First-principles data

Formula; Space group; Case; Functional; Result
GaAlNSb; R3m; at a pressure of 4 GPa; PET-OMat-S (machine-learned potential); volume 17.4 Å³ per atom
manganese gold gallium carbide Mn₆AuGaC₂; P4/mmm; -; r²SCAN; "density of states at the Fermi level 0.432 states/eV per atom; spin polarisation near the Fermi level -22.90 %; largest spin moment on one atom 3.013 μB"